With HSE06@PBE, we obtain for a (100)-oriented surface of SiGeN2O in P2_1 (film thickness 14.5 Å) an E_vac − E_CBM of 3.51 eV. Calculations on N substituting for C in a sheet of C (1 in 32) with PBE+D3 (remark: doubtful: the moment doesn't fit the electron count, so bands are partly filled on this k-mesh) yield a cell spin magnetic moment of 0.556 μ_B and a maximum site-projected spin moment of 0.075 μ_B. Calculations on a (100)-oriented surface of Al2GaInN4 in I-4 (film thickness 9.2 Å) with DFT-PBE yield an E_vac − E_CBM of 4.28 eV. With DFT-PBE, we obtain for a (001)-oriented surface of rock-salt HfN (film thickness 11.3 Å) a surface formation energy of 1.48 J/m². With DFT-PBEsol, we obtain for IrTiSi2 in P2_1/m an a of 4.643 Å, a b-axis length of 3.988 Å, a c lattice constant of 6.103 Å, a density of 8.829 g/cm^3, a mean nearest-neighbor separation of 2.426 Å and an interaxial angle β in the conventional cell of 99.47 deg. With DFT-PBEsol, we obtain for Ge substituting for Si (next to 1 Nb, 5 Pt and 2 Si) in NbPt2Si3 in Pmc21 (1 in 12) a density of electronic states g(E) within roughly 0.4 eV on either side of the Fermi level of 0.309 states/eV per atom. With DFT-PBEsol, we obtain for a (100)-oriented surface of orthorhombic ZnGeN2 (film thickness 10.9 Å) an E_vac − E_CBM of 4.51 eV. With PET-OMAD-S (machine-learned potential), we obtain for InSb7 in Im-3m a Hill-averaged shear modulus GH of 14.68 GPa, a Young's modulus E in the Hill approximation of 40.91 GPa, a highest Γ-point phonon frequency of the simulation cell of 102.9 1/cm, a Poisson's ratio (Hill) of 0.393, a speed of sound (longitudinal, polycrystalline) of 3.284 km s⁻¹ and a transverse wave speed cT in a polycrystalline solid of 1.377 km s⁻¹. With DFT-PBEsol, we obtain for an arsenic-on-tin substitution (AsSn) (next to 2 Ge and 2 Sn) in ordered Sn0.5Ge0.25Si0.25 in Pmm2 (with 6.25% arsenic) an a of 4.252 Å, a b-axis length of 4.261 Å, a c lattice constant of 6.050 Å, a mean distance between the dopant and its 4 nearest neighbours of 2.611 Å and a lattice volume change on a per-atom basis of -0.664 %. With rev-vdW-DF2, we obtain for a neutral bromine-site vacancy (VBr) in CrOBr in Pmmn (24-atom supercell, elemental reference states) a ΔEf of 2.47 eV. Calculations on a neutral Se-on-Te antisite (site 3 of 3) in a sheet of BiSb3Se3Te3 (20-atom cell) with DFT-PBEsol yield a thickness excluding van der Waals radii of 7.137 Å, a mean radial displacement of the defect's first coordination shell (positive outward) of -0.027 Å and a maximum host-atom displacement Δr_max of 0.039 Å. Calculations on LiOH in P4/nmm with DFT-PBE (remark: doubtful: it includes the strain energy of another functional's geometry) yield a heat of formation of -1.55 eV atom⁻¹. As measured, it has a formation enthalpy of -484.9 kJ/mol (tetragonal, 298 K). Calculations on a (0001)-oriented surface of hcp Pb (film thickness 8.7 Å) with optB88-vdW yield a density of electronic states g(E) within roughly 0.2 eV on either side of the Fermi level of 0.902 states/eV per atom. With DFT-PBEsol, we obtain for a (10-11)-oriented surface of VTa2N3 in P-62m (film thickness 9.6 Å) a mean nearest-neighbor separation of 1.960 Å, a slab thickness between the outermost nuclei of 8.780 Å and a separation of the closest pair of atoms of 1.866 Å. Calculations on a free-standing 2D crystal of Sn2HfSe6 in C2/m (1 monolayer) with PBE+D3(BJ) yield a heat of formation of -0.55 eV atom⁻¹. Calculations on K4PtPd in R-3m with r2SCAN+rVV10+SOC (remark: doubtful: it includes the strain energy of another functional's geometry) yield a heat of formation of 0.14 eV atom⁻¹.